compound; space group; case; theory; cell volume per atom [Å^3/atom]
Y2ScInN4; Pmmm; at 5 gigapascals; r2SCAN; 13